DFT (PBEsol) predicts that the point defect V(La)× in LaBaNO (space group Pmc21, no. 26) (32-atom host supercell) has a total spin magnetic moment of the cell of 3 μ_B and a largest atomic spin magnetic moment of 0.526 μ_B.
r2SCAN meta-GGA predicts that the point defect Zn(Au) in AuKRbAs (space group Ama2, no. 40) (1 in every 8 substituted) (remark: doubtful) has a total spin magnetic moment of the cell of 0.250 μ_B and a largest atomic spin magnetic moment of 0.013 μ_B.
DFT-LDA gives the point defect Ge(In) in AlInCu2Te4 (space group I-4, no. 82) (1 in every 5 substituted) (remark: doubtful: the k-mesh, or the interpolation on it, may be too coarse) a total spin magnetic moment of the cell of 0.248 μ_B and a largest atomic spin magnetic moment of 0.026 μ_B.
DD-r2SCANH gives the point defect Cl(S) (site 2 of 5) in ordered Mg0.2Cd0.8S (space group Cm, no. 8) (1 in every 15 substituted) (remark: doubtful) a total spin magnetic moment of the cell of 0.000 μ_B and a largest atomic spin magnetic moment of 0.000 μ_B.
TPSSh predicts that the point defect As(Zn) in stannite ZnCu2SiTe4 (1 in every 4 substituted) (remark: doubtful) has a total spin magnetic moment of the cell of 0.000 μ_B and a largest atomic spin magnetic moment of 0.000 μ_B.
TPSS gives the point defect Mg(Mn)× in MnMgC2O6 (space group R-3, no. 148) (40-atom host supercell) a total spin magnetic moment of the cell of 15 μ_B and a largest atomic spin magnetic moment of 4.502 μ_B.
r2SCAN+rVV10 gives the point defect V(Sr)× (site 2 of 2) in ordered Ba0.25Sr0.75S (space group P4/mmm, no. 123) (32-atom host supercell) (remark: doubtful: the moment doesn't fit the electron count, so bands are partly filled on this k-mesh) a total spin magnetic moment of the cell of 1.779 μ_B and a largest atomic spin magnetic moment of 0.257 μ_B.
DFT-LDA predicts that a neutral Ge vacancy in CaGeO3 (space group R-3) (40-atom cell) has a total spin magnetic moment of the cell of 1.997 μ_B and a largest atomic spin magnetic moment of 0.471 μ_B.
r2SCAN meta-GGA predicts that the point defect Cl(Se) in uranium oxyselenide (space group P4/nmm, no. 129) (12.5% Cl substitution) has a total spin magnetic moment of the cell of 17 μ_B and a largest atomic spin magnetic moment of 1.832 μ_B.
r2SCAN meta-GGA predicts that the point defect In(Fe) in FeRb2Se2O6 (space group R-3m, no. 166) (1 in every 4 substituted) has a total spin magnetic moment of the cell of 11 μ_B and a largest atomic spin magnetic moment of 3.378 μ_B.
HLE17 gives the point defect V(As)× (site 1 of 2) in ScYAs2O8 (space group I-4m2, no. 119) (36-atom host supercell) a total spin magnetic moment of the cell of 4.995 μ_B and a largest atomic spin magnetic moment of 1.000 μ_B.
r2SCAN meta-GGA predicts that the point defect Ru(Ti) in β-aluminum titanate (space group Cmcm, no. 63) (1 in every 6 substituted) has a total spin magnetic moment of the cell of 2 μ_B and a largest atomic spin magnetic moment of 1.239 μ_B.
r2SCAN+rVV10 predicts that the point defect Tc(i)× in TcKCl3 (space group Cc, no. 9) (40-atom host supercell) has a total spin magnetic moment of the cell of 1 μ_B and a largest atomic spin magnetic moment of 0.819 μ_B.
r2SCAN+D3(BJ) predicts that the point defect Sb(Ca) in Cu3CaO4 (space group Cmmm, no. 65) (1 in every 4 substituted) (remark: doubtful: the moment doesn't fit the electron count, so bands are partly filled on this k-mesh) has a total spin magnetic moment of the cell of 3.8 μ_B and a largest atomic spin magnetic moment of 0.543 μ_B.
r2SCAN meta-GGA gives the point defect H(O) (4-fold site) in monoclinic TaBiBa2O6 (1 in every 18 substituted) a total spin magnetic moment of the cell of 1 μ_B and a largest atomic spin magnetic moment of 0.177 μ_B.
WC gives a vanadium-on-Se substitution in GaAgSe2O8 (space group C2/m, no. 12) (1 in every 8 substituted) (remark: doubtful: the run may have ended in a false, metastable or unconverged electronic or spin state) a total spin magnetic moment of the cell of 0.060 μ_B and a largest atomic spin magnetic moment of 0.196 μ_B.
DFT-LDA gives the point defect Sn(Al) (site 1 of 4) in Al2GaAsSb2 (space group P3m1, no. 156) (1 in every 16 substituted) (remark: doubtful: the moment doesn't fit the electron count, so bands are partly filled on this k-mesh) a total spin magnetic moment of the cell of 0.555 μ_B and a largest atomic spin magnetic moment of 0.132 μ_B.
DFT (PBEsol) gives the point defect Ir(Cu) in stannite CZTSe (1 in every 8 substituted) (remark: doubtful: the moment doesn't fit the electron count, so bands are partly filled on this k-mesh) a total spin magnetic moment of the cell of 0.518 μ_B and a largest atomic spin magnetic moment of 0.190 μ_B.
rMGGAC gives the point defect Sn(P) in SrPS3 (space group P21/c, no. 14) (25% Sn substitution) a total spin magnetic moment of the cell of 1 μ_B and a largest atomic spin magnetic moment of 0.115 μ_B.
AM05 gives the point defect V(In)× (site 1 of 2) in indium sulfide (space group Fddd, no. 70) (40-atom host supercell) a total spin magnetic moment of the cell of 2.993 μ_B and a largest atomic spin magnetic moment of 0.630 μ_B.
DD-r2SCANH gives the point defect Zn(Al) in AlTlFr2F6 (space group Fm-3m, no. 225) (1 in every 4 substituted) (remark: doubtful) a total spin magnetic moment of the cell of 1 μ_B.
r2SCAN+D3(BJ)-ATM gives N substituting for O (site 3 of 4) in SnGe3O8 (space group P2/m) (1 in 32) a total spin magnetic moment of the cell of 1 μ_B and a largest atomic spin magnetic moment of 0.735 μ_B.
r2SCAN meta-GGA gives Pb substituting for Li in LiScTi2O6 (space group Pmc21) (1 in 4) a total spin magnetic moment of the cell of 1 μ_B and a largest atomic spin magnetic moment of 0.132 μ_B.
HSE06 hybrid DFT predicts that the point defect Cu(Cd) (site 1 of 3) in ZnCd3Mg2S6 (space group P3m1, no. 156) (1 in every 12 substituted) (remark: doubtful) has a total spin magnetic moment of the cell of 1 μ_B.